DFT results

Mg₄Hf₃ZrRh₄Ga₄ [P-43m, no. 215] by WC -> mean density of states in a window of roughly ±0.4 eV centred on EF 0.450 states/eV per atom